DFT results

| Crystal | System | Theory | Remark | s-projected atomic spin population (PAW sphere) [electrons] | p-electron spin moment of the atom within its PAW sphere [electrons] | d-projected spin population within the atomic PAW sphere [electrons] |
|---|---|---|---|---|---|---|
| InGaZnO₄ in a low-density amorphous state at 5.53 g/cm³ | In atom (neighbours O at 2.07, 2.09, 2.22, 2.32, 2.35 and 2.39 Å; nearest metal Ga at 2.91 Å; 3.73 Å from the defect) at interstitial H (charge 0; as H on metal; nearest metals Zn at 1.8 Å, Zn at 1.8 Å, Zn at 3.4 Å, Zn at 3.4 Å and Ga at 3.5 Å) | HSE06 on r²SCAN geometries | a learned potential made the glass; this form is never the stable one in HSE06 | -0.001 | -0.001 | 0.000 |